DFT results

DFT-r2SCAN predicts that LaY2Cu4Ge4 (Immm) has a Drude plasma energy ħΩ_p of 2.98 eV, a Fermi velocity vF (rms) of 5.42 ×10⁵ m/s, a product of resistivity and mean free path of 31.7 ×10⁻¹⁶ Ω m², a lowest plasma frequency ωp of 2.49 eV, a maximum plasma frequency of 3.56 eV and a ρλ product along the best axis of 24.3 ×10⁻¹⁶ Ω m².
r2SCAN+rVV10 gives the 237Np Mössbauer spectrum of NpIClF (R3m) a δ(Np) relative to NpAl2 of 34 mm/s.
DFT-r2SCAN gives Ca3Ga2Sn4 (C2/m) a Drude plasma energy ħΩ_p of 3.14 eV, a Fermi velocity vF (rms) of 5.31 ×10⁵ m/s, a product of resistivity and mean free path of 27.8 ×10⁻¹⁶ Ω m², a lowest plasma frequency ωp of 2.28 eV, a maximum plasma frequency of 3.97 eV and a ρλ product along the best axis of 18.0 ×10⁻¹⁶ Ω m².
DFT-HSE06 predicts that Ra2LuO3Cl (P4/nmm) has a calculated band gap of 4.89 eV.